Calculated properties

Ti<sub>3</sub>NbN<sub>4</sub> (Cmmm, No. 65), C on the N site (next to 1 Nb and 5 Ti), with 25% carbon by r2SCAN meta-GGA → cell length a 6.103 Å, lattice parameter b 8.638 Å, cell parameter along the c axis 3.035 Å, average distance from the impurity site to the 6 nearest atoms 2.127 Å, relative variation of the volume per atom 1.571 %